the gas-phase reaction GaH2(tBu) → GaH + isobutane by CCSD(T)//PBE0-D3(BJ) (remark: not checked against measurements) → ΔH_rxn at 298 K 29.4 kJ/mol
the gas-phase reaction CH3NHCCH → CH3NCCH + H by ωB97M-V//PBE0-D3(BJ) (remark: not checked against measurements) → ΔrH(298 K) 348.5 kJ/mol
gas-phase ligand exchange Mo(CH2CHCH2)Cp(CO)2 + AlH3 → MoH(CH2CHCH2)(CO)2 + AlH2Cp by PBE0-D3(BJ)//ωB97X-D3(BJ) (remark: not checked against measurements) → ΔrH(298 K) 195.1 kJ/mol
the gas-phase oxidative addition Ru(C2H5)Cp(CO) + H2O → RuH(C2H5)Cp(OH)(CO) by PBE0-D3(BJ)//ωB97X-D3(BJ) (remark: the same calculation in ωB97M-V missed its lab check on transition metals' reaction enthalpies; a species has a lower, rearranged form) → ΔrH(298 K) 72.8 kJ/mol
gas-phase reaction HfEt(OMe)3 → HfH(OMe)3 + C2H4 by CCSD(T)//PBE0-D3(BJ) (remark: not checked against measurements) → ΔH_rxn at 298 K 112.9 kJ/mol
gas-phase reaction Zn(N(CH3)2)(C2H5) → Zn(N(CH3)2) + C2H5 by optB88-vdW//PBE0-D3(BJ) (remark: not checked against measurements) → ΔrH(298 K) 262.9 kJ/mol
gas-phase reaction SiPh(OMe)3 + HF → SiPhF(OMe)2 + MeOH by CCSD(T)//PBE0-D3(BJ) (remark: not checked against measurements) → ΔH_rxn at 298 K -36.0 kJ/mol
gas-phase reaction Co(MeCp)(CO)2 + NH3 → Co(NH2)(CO)2 + MeCpH by ωB97M-V//PBE0-D3(BJ) (remark: not checked against measurements; unsure, as CCSD(T) disagrees; a ground state's spin is unsure) → ΔH_rxn at 298 K 172.3 kJ/mol, ΔrG (298 K, 1 bar) 151 kJ/mol, ΔrG (500 K, 1 bar) 136 kJ/mol, ΔrG (700 K, 1 bar) 120 kJ/mol